Simulation summary

formula; system; theory; remark; result
gas-phase reaction Ta(OH)2Br3 + H2O → Ta(OH)3Br2 + HBr; -; transition-state theory with Eckart tunneling on ωB97M-V//ωB97X-D3(BJ); "this method missed its lab check on rates; a lower saddle may exist"; "log10 of the rate constant in cm³ molecule⁻¹ s⁻¹ (100 °C, high-pressure limit) -13.7; log10 of the rate constant in cm³ molecule⁻¹ s⁻¹ (200 °C, high-pressure limit) -13.8; log10 of the rate constant in cm³ molecule⁻¹ s⁻¹ (300 °C, high-pressure limit) -13.9; log10 of the rate constant in cm³ molecule⁻¹ s⁻¹ (400 °C, high-pressure limit) -13.9"
decomposition of chemisorbed or physisorbed SiClF2 to surface-bound SiClF and F on Si/Ti-terminated Ti5Si3(0001); -; rev-vdW-DF2; "not checked against measurements; the program warned about an electronic state"; reaction energy (each species adsorbed separately) -1.06 eV
amorphous In-Ga-Zn oxide (In:Ga:Zn = 1:3:2); "Zn atom (bonded to 5 O; 3.17 Å from the defect) at an O vacancy (charge 0; the missing O was bonded to 1 In and 2 Ga; nearest metals Ga at 1.6 Å, Ga at 1.8 Å, In at 2.5 Å, Ga at 3.0 Å and Zn at 3.2 Å)"; r2SCAN meta-GGA; "such values missed their lab check; a learned potential made the glass"; "quadrupole coupling C_Q of ⁶⁷Zn 20.7 MHz; field-gradient asymmetry η 0.64"
cobalt at a Σ7 (321)[-111] symmetrical tilt grain boundary in face-centered cubic iridium; on Ir sites, solute coverage 1.21 atoms/nm²; PBEsol + Landauer transport; "the same calculation in r2SCAN missed its lab check on pure metals' clean boundaries; what a magnetic solute adds depends strongly on the functional; may not be converged"; "specific resistance of one spin channel alone (spin up) 1.52 fΩ m²; specific resistance of one spin channel alone (spin down) 1.48 fΩ m²"